At the LAK + Landauer transport level, copper on the Ni sublattice at the Σ3 (112)[1-10] symmetric tilt grain boundary in NiAl with the CsCl structure (4.98 solutes per nm² of boundary) (remark: the same calculation in r2SCAN missed its lab check on pure metals' clean boundaries; may not be converged) shows a change in specific resistance relative to the clean grain boundary of 0.035 fΩ m², a specific resistance of 0.341 fΩ m², a mean probability of electron backscattering at the interface of 26.3 % and a Landauer conductance per unit area of 0.7713 ×10¹⁵ S/m².

At the LAK + Landauer transport level, an interstitial O solute at the asymmetric Σ75 CSL boundary (3 -4 0)/(2 -11 10) (misorientation angle 52.2°) in CsCl-structure RuAl (MLIP stability rank 2/127 (rank 1 most stable), solute coverage 0.75 atoms/nm²) (remark: the same calculation in r2SCAN missed its lab check on pure metals' clean boundaries; it moved off that site as it relaxed) shows a change in specific resistance relative to the clean grain boundary of 0.089 fΩ m², a specific resistance of 1.50 fΩ m², a mean electron reflectivity seen from the (3 -4 0) grain of 67.0 %, a mean electron reflectivity seen from the (2 -11 10) grain of 67.2 % and a Landauer conductance per unit area of 0.4465 ×10¹⁵ S/m².

At the r2SCAN + Landauer transport level, F at the (11-21)[1-100] symmetric tilt grain boundary in hcp Ru (occupying Ru lattice sites, 4.77 solutes per nm²) (remark: this method missed its lab check on pure metals' clean boundaries; the solute changed the boundary's structure) shows a change in specific resistance relative to the clean grain boundary of 0.379 fΩ m², a specific resistance of 0.775 fΩ m², a mean probability of electron backscattering at the interface of 54.9 % and a Landauer conductance per unit area of 0.7088 ×10¹⁵ S/m².

According to PBEsol + Landauer transport, interstitial H at the asymmetric 52.2° grain boundary (3 -4 0)/(2 -11 10) (Σ75) in bcc Mo (site ranked 107 of 210 from the most stable by a learned potential, 0.67 solute atoms per nm²) (remark: the same calculation in r2SCAN missed its lab check on pure metals' clean boundaries) has a change in specific resistance relative to the clean grain boundary of 0.011 fΩ m², a specific resistance of 0.917 fΩ m², a mean electron reflectivity seen from the (3 -4 0) grain of 53.1 %, a mean electron reflectivity seen from the (2 -11 10) grain of 52.4 % and a Landauer conductance per unit area of 0.5750 ×10¹⁵ S/m².

According to PBEsol + Landauer transport, Ni on the Al site at the (101)[010] symmetric tilt grain boundary of θ-CuAl2 (4.34 solutes per nm² of boundary) (remark: the same calculation in r2SCAN missed its lab check on pure metals' clean boundaries; a lower structure of the clean boundary exists; the functionals differ widely on the added resistance; may not be converged) has a change in specific resistance relative to the clean grain boundary of -0.021 fΩ m², a specific resistance of 0.617 fΩ m², a mean probability of electron backscattering at the interface of 38.4 % and a Landauer conductance per unit area of 0.6231 ×10¹⁵ S/m².

At the r2SCAN + Landauer transport level, Mn-doped Σ5 (310)[001] symmetric tilt grain boundary in fcc Cu (occupying Cu lattice sites, 1.24 solutes per nm²) (remark: this method missed its lab check on pure metals' clean boundaries; the functionals differ widely on the added resistance; what a magnetic solute adds depends strongly on the functional; may not be converged) shows a change in specific resistance relative to the clean grain boundary of 0.011 fΩ m², a specific resistance of 0.164 fΩ m², a mean probability of electron backscattering at the interface of 15.8 % and a Landauer conductance per unit area of 0.9639 ×10¹⁵ S/m².

At the r2SCAN + Landauer transport level, Cl-doped Σ5 (310)[001] symmetric tilt grain boundary in fcc Rh (occupying Rh lattice sites, 1.09 solutes per nm²) (remark: this method missed its lab check on pure metals' clean boundaries; the solute changed the boundary's structure; may not be converged) shows a change in specific resistance relative to the clean grain boundary of -0.013 fΩ m², a specific resistance of 0.511 fΩ m², a mean probability of electron backscattering at the interface of 54.7 % and a Landauer conductance per unit area of 1.071 ×10¹⁵ S/m².

According to r2SCAN + Landauer transport, Co substituting for Ni at the (110) twin boundary in MnP-type NiSi (2.94 solute atoms per nm²) (remark: this method missed its lab check on pure metals' clean boundaries; the solute hardly binds there; the solute's site lies off the boundary plane; may not be converged) has a change in specific resistance relative to the clean grain boundary of -0.010 fΩ m², a specific resistance of 1.16 fΩ m², a mean probability of electron backscattering at the interface of 41.3 % and a Landauer conductance per unit area of 0.3552 ×10¹⁵ S/m².

At the LAK + Landauer transport level, Mo on the Co site at the Σ11 (113)[1-10] symmetric tilt grain boundary of fluorite-structured CoSi2 (1.07 solutes per nm² of boundary) (remark: the same calculation in r2SCAN missed its lab check on pure metals' clean boundaries; may not be converged) shows a change in specific resistance relative to the clean grain boundary of -0.12 fΩ m², a specific resistance of 1.95 fΩ m², a mean probability of electron backscattering at the interface of 60.7 % and a Landauer conductance per unit area of 0.3120 ×10¹⁵ S/m².

According to r2SCAN + Landauer transport, substitutional B on Si sites at the (101) twin boundary in C54 TiSi2 (1.24 solute atoms per square nanometre, a-axis shortest, c-axis longest) (remark: this method missed its lab check on pure metals' clean boundaries; may not be converged) has a change in specific resistance relative to the clean grain boundary of -0.001 fΩ m², a specific resistance of 0.981 fΩ m², a mean probability of electron backscattering at the interface of 38.7 % and a Landauer conductance per unit area of 0.3945 ×10¹⁵ S/m².

At the LAK + Landauer transport level, Si at the Σ11 (113)[1-10] symmetric tilt grain boundary in fcc Ir (substituting for Ir, 1.17 solute atoms per nm²) (remark: the same calculation in r2SCAN missed its lab check on pure metals' clean boundaries; may not be converged) shows a change in specific resistance relative to the clean grain boundary of 0.077 fΩ m², a specific resistance of 0.375 fΩ m², a mean probability of electron backscattering at the interface of 42.9 % and a Landauer conductance per unit area of 1.144 ×10¹⁵ S/m².

At the LAK + Landauer transport level, Cl substituting for Sc at the Σ5 (310)[001] symmetric tilt grain boundary in L12 Al3Sc (1.89 solute atoms per nm²) (remark: the same calculation in r2SCAN missed its lab check on pure metals' clean boundaries; may not be converged) shows a change in specific resistance relative to the clean grain boundary of 0.49 fΩ m², a specific resistance of 2.29 fΩ m², a mean probability of electron backscattering at the interface of 57.0 % and a Landauer conductance per unit area of 0.2483 ×10¹⁵ S/m².